Calculated properties

[HSE06 on r2SCAN geometries] amorphous In-Ga-Zn oxide (In:Ga:Zn = 2:1:1), O atom (bonded to 3 In and 1 Ga at 1.91 to 2.22 Å), defect-free, quenched sample 4 (remark: such values missed their lab check; a learned potential made the glass): quadrupole coupling C_Q of ¹⁷O = 3.81 MHz